Calculated properties

formula; symmetry; case; functional; calculated energy band gap [eV]
Al3Ni5; Cmmm, orthorhombic; under biaxial strain of +2% in the (100) plane, other dimensions fixed; LDA (VWN); 0.00
ordered Mg0.25Cd0.5Zn0.25Te; Pmm2, orthorhombic; -; evGW@r2SCAN; 2.40
Pb2HfO6; P-31m, trigonal; -; AM05+U; 1.10
RbKBaSrBr6; R3; on the lattice of RbKBaSrI6; HSE06; 5.19
Cu3Au2; I4/mmm, tetragonal; at a pressure of 12 GPa; GGA-PBEsol; 0.00
Cu3PS4; Pmn21; -1.6% biaxial strain in the (001) plane; r²SCAN; 1.39
CaSr2Br6; R-3m; -; HSE06; 5.56
Hf2TiB6; P6/mmm, hexagonal; -; HSE06; 0.00